First-principles data

SiMe2Cl2 adsorbed on bare monoclinic HfO2(-111), coverage 0.76 per nm², intact
functional: r2SCAN+rVV10
remark: at best metastable, as a reacted form is lower in r2SCAN+rVV10
length of the shortest adsorbate-to-surface Cl-Hf bond: 2.94 Å
largest change in d(Si–Cl) from the free to the adsorbed molecule: 0.028 Å